Formula  System  Functional  Remark  E(0/-1) − E$_V$, with E$_V$ of In$_{0.5}$Ga$_{0.5}$As [eV]  E(-1/-2) − E$_V$, with E$_V$ of In$_{0.5}$Ga$_{0.5}$As [eV]
As dangling bond, backed by one As, one Ga and one In, where O replaces the As, near the interface of Al$_2$O$_3$ on In$_{0.5}$Ga$_{0.5}$As(001) with As termination  1.3 Å from interface 2 on the In$_{0.5}$Ga$_{0.5}$As side, bottom As-terminated In$_{0.5}$Ga$_{0.5}$As(001) surface in contact with Al$_2$O$_3$  HISS  one site in one model; the defect moves or rebonds away from this site; the same calculation in HSE06 missed its lab check  0.18  0.77